Calculated properties

polar orthorhombic hafnia (Pca2₁), Y(Hf)–Ta(Hf), charge +1, spin 1/2, about C1 symmetry, nucleus: Ta with 7 O at 1.92 to 2.25 Å, part of the defect, 4.84 Å from the atom with the most spin / HSE06 (remark: transition-metal guests' couplings missed their lab check; the electron may be partly the host's own; the isotropic part lacks core polarization; in a test radical the isotropic part was over 25% off the all-electron value) / ¹⁸¹Ta anisotropic hyperfine parameter b (A∥ = a + 2b): 0.16 MHz
ordered Hf₀.₅Zr₀.₅O₂ (Pc), Y(Zr)–Ta(Hf), polar orthorhombic phase, Hf and Zr in alternate (001) planes, charge +1, spin 1/2, about C1 symmetry, nucleus: Ta with 7 O at 1.92 to 2.26 Å, part of the defect, 4.84 Å from the atom with the most spin / HSE06 (remark: transition-metal guests' couplings missed their lab check; a lower, rearranged state exists; the isotropic part lacks core polarization; in a test radical the isotropic part was over 25% off the all-electron value) / ¹⁸¹Ta anisotropic hyperfine parameter b (A∥ = a + 2b): 0.15 MHz
monoclinic zirconium dioxide (P2₁/c), Y(Zr)–Ta(Zr), charge -1, spin 1/2, about C1 symmetry, nucleus: Ta with 7 O at 2.01 to 2.24 Å, part of the defect and with the most spin / r2SCAN on HSE06 geometries (remark: transition-metal guests' couplings missed their lab check; the orbital term is left out, and may be large; the isotropic part lacks core polarization; in a test radical the isotropic part was over 25% off the all-electron value) / ¹⁸¹Ta anisotropic hyperfine parameter b (A∥ = a + 2b): -51.5 MHz